First-principles data

isolated neutral Ag–Os atom pair, lowest-energy electronic solution found, vs. two non-interacting atoms; scalar-relativistic r2SCAN (remark: not checked against measurements); pair potential V(r) at r = 0.9 Å 422.8 eV; pair potential V(r) at r = 1 Å 258.5 eV
isolated neutral Br–Rh atom pair, lowest-energy electronic solution found, vs. two non-interacting atoms; scalar-relativistic CCSD(T) (remark: not checked against measurements); pair potential V(r) at r = 0.45 Å 3269.2 eV; pair potential V(r) at r = 0.5 Å 2323.4 eV; pair potential V(r) at r = 0.6 Å 1263.7 eV; pair potential V(r) at r = 0.7 Å 748.4 eV; pair potential V(r) at r = 0.8 Å 462.8 eV; pair potential V(r) at r = 0.9 Å 289.2 eV
an isolated pair of neutral Br and Kr atoms, lowest electronic state found, relative to the separate atoms; scalar-relativistic Hartree-Fock (remark: not checked against measurements); pair potential V(r) at r = 0.3 Å 8104.8 eV; pair potential V(r) at r = 0.35 Å 5485.5 eV; pair potential V(r) at r = 0.4 Å 3817.1 eV; pair potential V(r) at r = 0.45 Å 2727.6 eV; pair potential V(r) at r = 0.5 Å 2021.1 eV; pair potential V(r) at r = 0.6 Å 1127.8 eV
an isolated pair of neutral Si and Y atoms, lowest electronic state found, relative to the separate atoms; scalar-relativistic r2SCAN (remark: not checked against measurements); pair potential V(r) at r = 1.8 Å 2.053 eV; pair potential V(r) at r = 2 Å -0.760 eV; pair potential V(r) at r = 2.2 Å -1.884 eV
isolated neutral K–Sb atom pair, lowest-energy electronic solution found, vs. two non-interacting atoms; scalar-relativistic CCSD(T) (remark: not checked against measurements); pair potential V(r) at r = 2 Å 4.757 eV; pair potential V(r) at r = 2.2 Å 2.534 eV; pair potential V(r) at r = 2.4 Å 1.047 eV; pair potential V(r) at r = 2.6 Å 0.100 eV; pair potential V(r) at r = 2.8 Å -0.539 eV
an isolated pair of neutral Zn and Pb atoms, lowest electronic state found, relative to the separate atoms; scalar-relativistic PBE0 (remark: not checked against measurements; lacks spin-orbit coupling, which matters here); pair potential V(r) at r = 1.1 Å 131.5 eV; pair potential V(r) at r = 1.2 Å 83.43 eV; pair potential V(r) at r = 1.3 Å 53.39 eV; pair potential V(r) at r = 1.4 Å 34.42 eV; pair potential V(r) at r = 1.5 Å 22.25 eV; pair potential V(r) at r = 1.6 Å 14.35 eV
an isolated pair of neutral Cu and Cd atoms, lowest electronic state found, relative to the separate atoms; scalar-relativistic ωB97M-V (remark: not checked against measurements); pair potential V(r) at r = 2.2 Å -0.096 eV; pair potential V(r) at r = 2.4 Å -0.474 eV
isolated neutral V–Cd atom pair, lowest-energy electronic solution found, vs. two non-interacting atoms; scalar-relativistic r2SCAN (remark: not checked against measurements); pair potential V(r) at r = 0.6 Å 1023.6 eV; pair potential V(r) at r = 0.7 Å 576.1 eV; pair potential V(r) at r = 0.8 Å 342.6 eV; pair potential V(r) at r = 0.9 Å 214.2 eV
isolated neutral Ru–Bi atom pair, lowest-energy electronic solution found, vs. two non-interacting atoms; scalar-relativistic r2SCAN (remark: not checked against measurements; lacks spin-orbit coupling, which matters here); pair potential V(r) at r = 1.2 Å 133.5 eV; pair potential V(r) at r = 1.3 Å 88.17 eV; pair potential V(r) at r = 1.4 Å 57.60 eV; pair potential V(r) at r = 1.5 Å 36.99 eV; pair potential V(r) at r = 1.6 Å 23.39 eV; pair potential V(r) at r = 1.8 Å 8.087 eV
isolated neutral Mo–Os atom pair, lowest-energy electronic solution found, vs. two non-interacting atoms; scalar-relativistic CCSD(T) (remark: not checked against measurements; less sure, as one determinant describes the pair poorly); pair potential V(r) at r = 0.4 Å 7316.1 eV; pair potential V(r) at r = 1 Å 225.7 eV
isolated neutral Si–Kr atom pair, lowest-energy electronic solution found, vs. two non-interacting atoms; scalar-relativistic LDA (remark: not checked against measurements); pair potential V(r) at r = 1.8 Å 4.045 eV; pair potential V(r) at r = 2 Å 1.547 eV; pair potential V(r) at r = 2.2 Å 0.415 eV; pair potential V(r) at r = 2.4 Å -0.076 eV; pair potential V(r) at r = 2.6 Å -0.259 eV; pair potential V(r) at r = 2.8 Å -0.294 eV
isolated neutral Tc–Tl atom pair, lowest-energy electronic solution found, vs. two non-interacting atoms; scalar-relativistic PBE0 (remark: not checked against measurements); pair potential V(r) at r = 0.9 Å 452.8 eV; pair potential V(r) at r = 1 Å 283.7 eV
isolated neutral Cr–Tl atom pair, lowest-energy electronic solution found, vs. two non-interacting atoms; scalar-relativistic r2SCAN (remark: not checked against measurements; lacks spin-orbit coupling, which matters here); pair potential V(r) at r = 1.6 Å 16.53 eV; pair potential V(r) at r = 1.8 Å 6.939 eV; pair potential V(r) at r = 2 Å 2.557 eV; pair potential V(r) at r = 2.2 Å 0.607 eV; pair potential V(r) at r = 2.4 Å -0.351 eV; pair potential V(r) at r = 2.6 Å -0.813 eV
an isolated pair of neutral Ar and Ca atoms, lowest electronic state found, relative to the separate atoms; scalar-relativistic LDA (remark: not checked against measurements); pair potential V(r) at r = 1.8 Å 5.279 eV; pair potential V(r) at r = 2 Å 2.431 eV; pair potential V(r) at r = 2.2 Å 1.128 eV; pair potential V(r) at r = 2.4 Å 0.554 eV; pair potential V(r) at r = 2.6 Å 0.297 eV; pair potential V(r) at r = 2.8 Å 0.167 eV
isolated neutral Si–Br atom pair, lowest-energy electronic solution found, vs. two non-interacting atoms; scalar-relativistic PBE0 (remark: not checked against measurements); pair potential V(r) at r = 0.2 Å 9266.6 eV; pair potential V(r) at r = 0.25 Å 5772.3 eV; pair potential V(r) at r = 0.3 Å 3748.9 eV; pair potential V(r) at r = 0.35 Å 2548.1 eV; pair potential V(r) at r = 0.4 Å 1809.6 eV; pair potential V(r) at r = 0.45 Å 1334.5 eV
isolated neutral K–Ba atom pair, lowest-energy electronic solution found, vs. two non-interacting atoms; scalar-relativistic CCSD(T) (remark: not checked against measurements); pair potential V(r) at r = 0.4 Å 3329.5 eV; pair potential V(r) at r = 0.45 Å 2432.5 eV; pair potential V(r) at r = 0.5 Å 1818.5 eV; pair potential V(r) at r = 0.6 Å 1038.2 eV; pair potential V(r) at r = 0.7 Å 631.0 eV; pair potential V(r) at r = 0.8 Å 410.7 eV